Task: estimate the RPBE ΔSCF on r2SCAN+rVV10 geometries result for a surface Co atom (bonded to H and 9 Co, and to C of the adsorbate; 0.1 Å above the adsorbate-free surface's top heavy atom) beside reacted Pt(MeCp)Me3 (split into C7H10Pt (on Co) and 2 × CH3 (on Co)) on uncovered (0001) face of cobalt (surface coverage 1.19 nm⁻²) (remark: its lab check passed, but had no case like this; other products may be lower; about the mean of a spin-split line).
Answer: binding energy offset of the cobalt 2p3/2 photoemission peak from the substrate's own peak -0.10 eV